Calculations on La-doped 180° (100) domain wall (La on the Hf site) in the polar orthorhombic Pca2_1 phase of Hf$_{0.5}$Zr$_{0.5}$O$_{2}$ (cation-ordered (planes alternating along c), tetragonal pattern and polar-layer alignment preserved, q = -1 defect at (0, 0, 0) referred to the nonpolar parent cell, 51 Å² of boundary per defect) with r2SCAN+rVV10 (remark: not checked against measurements; uncorrected for its images' field, which can attract the wall) yield an abs(ΔE) between the two domains of 0.030 eV.